compound & symmetry & method & net magnetic moment [μB per atom] \\
\hline
Yb2RhAg3 & R-3m & DFT (r2SCAN) & 0.0 \\
Cs2RbKI4 & R-3m & r²SCAN+rVV10 & 0.0 \\
tetragonal BaBrF₅Sn₂ & #99 & DFT (r2SCAN) & 0.0 \\
HfZrN2 & R-3m & DFT (r2SCAN) & 0.0 \\
tetragonal CaPd₂Ti & #123 & DFT (r2SCAN) & 0.0 \\
monoclinic I₃O₆RbTl₂ & #8 & DFT (r2SCAN) & 0.0 \\
tetragonal InNaTe₂ & #122 & DFT (r2SCAN) & 0.0 \\
rhombohedral BaN₃Re & #160 & DFT (r2SCAN) & 0.0 \\
tetragonal CsGaI₄ & #85 & r²SCAN+rVV10 & 0.0 \\
tetragonal P₂S₆Th & #84 & r²SCAN+rVV10 & 0.0 \\
monoclinic NaPb₂SbTe₄ & #12 & r²SCAN+rVV10 & 0.0 \\
Ni5Be3H & P4/mmm & DFT (r2SCAN) & 0.0 \\